Calculated properties

- Pr5Ru2O12 (No. 12): r2SCAN+rVV10 E_f -2.91 eV/atom
- MgMn6Sn6 (P6/mmm): r²SCAN E_f -0.05 eV/atom
- CaNi4O8 (No. 166): r²SCAN E_f -1.39 eV/atom
- BaLaMgRuO6 (No. 82), (100)-oriented surface: r²SCAN surface energy σ 1.25 J/m²